Calculated properties

In2AsSb (P3m1)
functional: PBEsol
theoretical density: 5.641 g/cm^3
average nearest-neighbor distance: 2.688 angstrom
lattice constant a: 4.448 angstrom
c-axis length: 7.325 angstrom
average nearest-neighbor distance at the 4-coordinate In site: 2.733 angstrom

wurtzite MgSe (P63mc)
functional: PBE
theoretical density: 3.188 g/cm^3
average nearest-neighbor distance: 2.593 angstrom
lattice constant a: 4.255 angstrom
c-axis length: 6.861 angstrom
average nearest-neighbor distance at the 4-coordinate Mg site: 2.595 angstrom
experiment: a = 4.145, c = 6.723 Å (hexagonal); MgSe (rock salt, Fm-3m): density = 4.2 g/cm³

Li6PbO5 (I4mm)
functional: PBE
theoretical density: 4.427 g/cm^3
average nearest-neighbor distance: 1.972 angstrom
lattice constant a: 7.030 angstrom
c-axis length: 4.992 angstrom
average Li-site bond length (first coordination sphere): 2.131 angstrom

rhombohedral SbScAl2O6 (R3)
functional: PBEsol
theoretical density: 5.112 g/cm^3
average nearest-neighbor distance: 1.943 angstrom
lattice constant a: 5.201 angstrom
c-axis length: 13.17 angstrom
average nearest-neighbor distance at the 6-coordinate Sb site: 2.287 angstrom

orthorhombic Hf3GeO8 (Amm2)
functional: PBEsol
theoretical density: 9.557 g/cm^3
average nearest-neighbor distance: 1.953 angstrom
lattice constant a: 3.537 angstrom
lattice parameter b: 6.890 angstrom
c-axis length: 10.49 angstrom
average nearest-neighbor distance at the 4-coordinate Ge site: 1.902 angstrom

monoclinic Mo2WGeSi5 (Cm)
functional: r²SCAN
theoretical density: 7.945 g/cm^3
average nearest-neighbor distance: 2.588 angstrom
lattice constant a: 12.06 angstrom
lattice parameter b: 4.565 angstrom
c-axis length: 4.550 angstrom
interaxial angle β in the conventional cell: 100.7 degrees

TaRu3N4 (P-3m1)
functional: PBE
theoretical density: 10.29 g/cm^3
average nearest-neighbor distance: 2.090 angstrom
lattice constant a: 2.985 angstrom
c-axis length: 11.30 angstrom
average nearest-neighbor distance at the 6-coordinate Ru site: 2.288 angstrom

monoclinic CoFeGe2 (P21)
functional: PBEsol
theoretical density: 8.950 g/cm^3
average nearest-neighbor distance: 2.351 angstrom
lattice constant a: 4.591 angstrom
lattice parameter b: 4.578 angstrom
c-axis length: 4.592 angstrom
interaxial angle β in the conventional cell: 90.28 degrees

Rb2WCl3I3 (R3m)
functional: PBEsol
theoretical density: 4.560 g/cm^3
average nearest-neighbor distance: 2.761 angstrom
lattice constant a: 7.696 angstrom
c-axis length: 17.93 angstrom
average nearest-neighbor distance at the 3-coordinate W site: 2.365 angstrom

C15 Rh2La (Fd-3m)
functional: PBEsol
theoretical density: 10.52 g/cm^3
average nearest-neighbor distance: 2.833 angstrom
lattice constant a: 7.578 angstrom
average nearest-neighbor distance at the 16-coordinate La site: 3.177 angstrom
experiment: a = 7.64 Å (C15 Cu2Mg type)

Li3AuO2 (R-3c)
functional: PBE
theoretical density: 5.766 g/cm^3
average nearest-neighbor distance: 1.958 angstrom
lattice constant a: 6.123 angstrom
c-axis length: 13.29 angstrom
average nearest-neighbor distance at the 2-coordinate Li site: 1.949 angstrom

orthorhombic Li2HSCl (Imma)
functional: PBEsol
theoretical density: 1.476 g/cm^3
average nearest-neighbor distance: 1.963 angstrom
lattice constant a: 6.223 angstrom
lattice parameter b: 10.75 angstrom
c-axis length: 5.542 angstrom
average S-site bond length (first coordination sphere): 1.350 angstrom